First-principles data

When platinum substituting for silicon in 4H-SiC (4H polytype, Si(h) site, q = -1, S = 3/2, ~C_3v) is calculated with PBEsol on HSE06 geometries, the net unpaired spin on all carbon atoms combined is 1.58 electrons, the net unpaired spin on all platinum atoms combined is 0.91 electrons and the net unpaired spin on all silicon atoms combined is 0.51 electrons.